DFT-r2SCAN gives an O atom (neighbours Zn at 1.95 Å (which has 3 O), Zn at 2.07 Å (4 O), In at 2.16 Å (5 O), In at 2.20 Å (5 O); 2.7 Å from the defect) at an O vacancy holding two H (charge 0; as two H on metals; the missing O was bonded to 1 In, 1 Ga and 2 Zn; nearest metals Ga at 1.8 Å, Zn at 2.0 Å, In at 2.2 Å, Zn at 2.3 Å and In at 3.6 Å) in a-InGaZnO4 obtained at a quenching rate of 270 K ps⁻¹ (remark: not checked against measurements; a learned potential made the glass; with the core hole its sign may differ) an O 1s binding energy shift in the initial-state approximation, relative to the O mean in the pristine film of -0.04 eV and a ΔE_B(O 1s, initial state) with respect to the same site in the defect-free cell of 0.34 eV.